Simulation summary

According to GGA-PBEsol, the (100) surface of Ga₂PtRhCa (space group No. 129) (slab thickness = 6.4 Å) has a calculated VBM–CBM gap of 0.00 eV.